rev-vdW-DF2//r2SCAN+rVV10 predicts that the reaction [C4H12NSi]* + Ru(acac)2(CO)2 → [C4H12NSi]Ru(acac)2(CO)* + CO (Ru(acac)2(CO)2 = bis(acetylacetonato)dicarbonylruthenium) at a full inhibitor layer of bis(dimethylamino)dimethylsilane (bound by SiMe2(NMe2)2 + H* → SiC4H12N* + C2H7N; 2.1 per nm²), less one molecule per cell, on amorphous SiO2 with 4.1 OH per 100 Å² of surface (1.45 nm² periodic slab model) (remark: not checked against measurements; one patch of a glass that a learned potential made; the reference layer relaxed to a lower form; the slab has a lower form) has a transition-state energy (relative to the separated reactants) of 1.42 eV, an activation barrier (from the adsorbed state) of 2.37 eV, a reaction energy (from the separated reactants to the adsorbed products) of 0.54 eV and a reaction energy (from the separated reactants to the separated products) of 0.54 eV.